DFT results

In experiments on undoped Ta2O5 (phase not stated), the band gap is 3.85 eV (crystalline). Nb at the Ta position in Ta2O5 (Pbam) (1 in 8) was studied in HSE06@PBE, where its theoretical widest gap near the Fermi level equals 4.762 eV and its theoretical gap between filled and empty levels equals 4.762 eV.
Within HSE03, ordered Ge1.5Si1.5N4 (R3) is found to have a theoretical widest gap near the Fermi level of 4.127 eV and a theoretical gap between filled and empty levels of 4.127 eV.
Within HSE06@PBE, Sn at the Ge position in GeSi5 (P-1) (1 in 4) is found to have a theoretical widest gap near the Fermi level of 1.060 eV and a theoretical gap between filled and empty levels of 1.060 eV.
PbTiO3 (Cmm2) (under -2.4% of biaxial strain in the (110) plane) was studied in hybrid DFT (HSE06), where its theoretical widest gap near the Fermi level equals 3.034 eV and its theoretical gap between filled and empty levels equals 3.034 eV.